ordered InSe0.75S0.25 in P3m1 by HSE06@PBE → calculated widest gap near the Fermi level 1.077 eV, calculated gap between filled and empty levels 1.077 eV
Zr2SiGe in Pmn21, (100) surface, 11.5 Å film by DFT-LDA (remark: doubtful: it includes the strain energy of another functional's geometry) → surface energy 2.01 J/m2